Computed values

r2SCAN run on Zn5Ge (space group Cmmm, orthorhombic) finished: DOS at the Fermi level = 0.28 per eV per atom
r2SCAN+rVV10 run on C12H14Cl2Te (space group P-1, triclinic) finished: avg. Bader vol. (C) = 11.2 Å3, avg. Bader vol. (H) = 6.8 Å3, avg. Bader vol. (Te) = 22.5 Å3, avg. Bader vol. (Cl) = 32.4 Å3